Q: What does DD-PBE0 on HSE06 geometries give for a lithium–vacancy defect pair (Li_Ga–v_N) in GaN (charge 0, spin 1/2, about Cs symmetry, nucleus: Ga with 4 N at 1.93 to 1.98 Å, 3.09 Å from the atom with the most spin, mean of 2 alike) (remark: this charge is never the stable one)?
A: The e²qQ/h for ⁶⁹Ga is 10.6 MHz and the ∫(ρ↑ − ρ↓) dV over the atom's Voronoi cell is 0.005 electrons.

Task: estimate the DD-PBE0 on HSE06 geometries result for Ag on Ga's site in beta-Ga2O3 [C2/m] (charge +1, spin 1/2, on the Ga site with 6 O at a mean 2.00 Å, about C1 symmetry, nucleus: Ga with 4 O at 1.83 to 1.85 Å, 1.85 Å from the atom with the most spin).
Answer: e²qQ/h for ⁶⁹Ga 12.9 MHz and ∫(ρ↑ − ρ↓) dV over the atom's Voronoi cell 0.001 electrons

Task: estimate the r2SCAN on HSE06 geometries result for a nitrogen–nitrogen defect pair (N_O–N_O) in ZnGaInO4 [No. 10] (Ga and Zn ordered in rows, charge +2, spin 1, on the O site with 2 Ga and 2 Zn at a mean 1.99 Å and the O site with 3 In and 1 Zn at a mean 2.12 Å, about C1 symmetry, nucleus: Ga with 4 O at 1.87 to 2.13 Å and 1 N at 2.00 Å, 2.81 Å from the atom with the most spin) (remark: the ground state is unsure).
Answer: e²qQ/h for ⁶⁹Ga -15.6 MHz and ∫(ρ↑ − ρ↓) dV over the atom's Voronoi cell 0.059 electrons